We ran r²SCAN+rVV10 on adsorption system of O3 on hydroxylated HfO2(-111) (monoclinic phase), 2.3 terminal and 2.3 bridging OH nm^-2 (coverage 0.76 per nm², intact) and found that its closest bonding distance of adsorbate O to surface Hf is 2.32 Å and its largest Δd(O-O) on adsorption is 0.057 Å.